Task: estimate the r2SCAN result for Pt substituting for Zr in BaZrO3 (I4/mcm) (1 in 8) (remark: doubtful).
Answer: substitution energy E$_{sub}$ 9.17 eV

Q: What does r2SCAN+D3(BJ)-ATM give for an As-for-Si substitution in tetragonal NbSiSe (P4/nmm) (1 in 8)?
A: The substitution energy E$_{sub}$ is 0.74 eV.

Task: estimate the HSE06 result for a Cu-for-Pd substitution in tetragonal LaPdGa$_{2}$Al$_{4}$ (P4/mmm) (1 in 4) (remark: doubtful: it includes the strain energy of another functional's geometry).
Answer: substitution energy E$_{sub}$ 2.14 eV

Q: What does PBEsol give for an Ag-for-Pd substitution (4-fold site) in orthorhombic Pd$_{7}$BiAs$_{2}$ (Fmmm) (1 in 21)?
A: The substitution energy E$_{sub}$ is 1.01 eV.

Task: estimate the PBEsol result for a Ta-for-W substitution in rhombohedral Nb$_{4}$W$_{2}$RuCu (R-3m) (1 in 8).
Answer: substitution energy E$_{sub}$ 0.05 eV

Q: What does r2SCAN+rVV10 give for a Rh-for-Ir substitution in cubic IrPt$_{3}$ (Pm-3m) (1 in 8)?
A: The substitution energy E$_{sub}$ is -0.44 eV.

Q: What does HSE06 give for an In-for-Ge substitution in cubic Ti$_{4}$Co$_{7}$Ge$_{6}$ (Im-3m) (1 in 12)?
A: The substitution energy E$_{sub}$ is 1.41 eV.

Q: What does r2SCAN give for Ge substituting for In (site 2 of 5) in In5Al2P7 (P1) (1 in 10)?
A: The substitution energy E$_{sub}$ is 1.60 eV.

Task: estimate the MACE-MPA-0 (machine-learned potential) result for a Fe-for-Ru substitution in tetragonal Ca$_{2}$RuNiGe$_{2}$ (P-4m2) (1 in 4).
Answer: substitution energy E$_{sub}$ 0.57 eV

Task: estimate the LDA result for a Zr-for-Ti substitution in monoclinic titanium trisulphide (TiS$_{3}$) (P2$_{1}$/m) (1 in 8) (remark: doubtful: it includes the strain energy of another functional's geometry).
Answer: substitution energy E$_{sub}$ -0.82 eV

Q: What does r2SCAN+D3(BJ) give for Sn substituting for Sb (next to 6 Se) in ScSbSe2Te (P1) (1 in 6) (remark: doubtful: it includes the strain energy of another functional's geometry)?
A: The substitution energy E$_{sub}$ is -0.18 eV.

Task: estimate the HSE06 result for a N-for-O substitution in tetragonal cadmium monoxide (CdO) (I4/mcm) (1 in 16) (remark: doubtful: it includes the strain energy of another functional's geometry).
Answer: substitution energy E$_{sub}$ 5.26 eV

Task: estimate the PBEsol result for a N-for-Se substitution in stannite-type copper cadmium tin selenide (1 in 16).
Answer: substitution energy E$_{sub}$ 2.10 eV

Task: estimate the HSE06 result for Pb substituting for Al (site 9 of 9) in PtAgCuAl9 (P4mm) (1 in 36).
Answer: substitution energy E$_{sub}$ 1.34 eV

Task: estimate the HSE06 result for an Au-for-Mg substitution in orthorhombic Mg$_{2}$CdS$_{2}$Se (Cmc2$_{1}$) (1 in 12).
Answer: substitution energy E$_{sub}$ 4.27 eV

Task: estimate the PET-OMat-S (machine-learned potential) result for zinc on the aluminum site (next to 6 Al, 3 Cu and 3 W) in Al8Cu2MoW (P312) (1 out of 24).
Answer: substitution energy E$_{sub}$ 0.46 eV

Q: What does r2SCAN give for Ge substituting for Ga in GaSiTe4 (I-4) (1 in 8)?
A: The substitution energy E$_{sub}$ is 0.44 eV.

Task: estimate the PBEsol result for La substituting for Y (next to 6 S) in Y3SeS2 (P-3m1) (1 in 12).
Answer: substitution energy E$_{sub}$ -0.16 eV

Task: estimate the LDA result for an Y-for-Ca substitution in orthorhombic calcium thiosilicate (Ca$_{2}$SiS$_{4}$) (Fddd) (1 in 8) (remark: doubtful: it includes the strain energy of another functional's geometry).
Answer: substitution energy E$_{sub}$ 0.89 eV

Q: What does r2SCAN+rVV10 give for Sn substituting for Zn (site 3 of 4) in MgZn2O3 (Amm2) (1 in 8)?
A: The substitution energy E$_{sub}$ is 2.48 eV.

Q: What does r2SCAN give for Cu substituting for Ag in MgIrAgIn (F-43m) (1 in 8)?
A: The substitution energy E$_{sub}$ is 0.06 eV.

Task: estimate the PET-OMAD-S (machine-learned potential) result for a Ge-for-P substitution in orthorhombic ZnSiPAs (I2$_{1}$2$_{1}$2$_{1}$) (1 in 8).
Answer: substitution energy E$_{sub}$ 1.31 eV

Q: What does r2SCAN+D3(BJ) give for a Hg-for-Cd substitution in cinnabar-type cadmium(II) telluride (P3$_{1}$21) (1 in 12)?
A: The substitution energy E$_{sub}$ is 0.70 eV.

Q: What does PBEsol give for Mg substituting for Hf in 1T-HfS2 (P-3m1) (1 in 9) (remark: doubtful: it includes the strain energy of another functional's geometry)?
A: The substitution energy E$_{sub}$ is 4.22 eV.